DFT results

Formula; Space group; Case; Functional; Result
KMg2PS; I4mm; -; r2SCAN; crystallographic density Dx 1.98 g/cm3
Rb3VO3Se; R3c, #161; -; r²SCAN+rVV10; ΔHf -2.1 eV/atom
CsCrF3; P4/mbm; -; PBE; total magnetic moment per atom 0.0 μ_B/atom
CsCl-type TiRu; -; -; derived from r²SCAN and from the RPA on formation and cohesion (on PBE's orbitals); formation energy correction (RPA) 0.06 eV/atom
Zr2HgC; P63/mmc; -; r2SCAN; total magnetic moment per atom 0.0 μ_B/atom
CaAl4; I4/mmm; -; r2SCAN; bulk modulus B 60 GPa
HeNiO2; R-3m, #166; -; r²SCAN+rVV10; bulk modulus B 41 GPa
Tl4U3O11; C2/m, #12; without spin polarization; r2SCAN; "shear modulus 14 GPa; Young modulus 37 GPa"
Rb7V2Cl11; C2/m, #12; -; r²SCAN+U; "largest atom-resolved magnetic moment 2.39 μ_B; magnetisation μ0M 0.00 T; energy advantage of parallel spin alignment over the best alternative arrangement -172 meV per magnetic atom"
Hg2AsCl2; C2/m, #12; -; r²SCAN+rVV10; "crystallographic density Dx 7.18 g/cm3; formation energy with respect to competing phases -5 meV atom⁻¹; atomisation energy per atom 2.03 eV/atom"
Cs5Au3Sn2; P-4, #81; -; r2SCAN; ΔHf -0.3 eV/atom
LiHF2; I-42d, #122; -; PBE; total magnetic moment per atom 0.0 μ_B/atom
Li11Ga3; P2/m, #10; -; PBE; calculated VBM–CBM gap 0.0 eV
ZrCo3B2; P6/mmm, #191; without spin polarization; r2SCAN; ΔHf -0.5 eV/atom
GdNi2RhB; P4/mmm; -; r2SCAN; ΔHf -0.5 eV/atom
LiTaNbO5(OH); P1, #1; -; r²SCAN+rVV10; ΔHf -2.7 eV/atom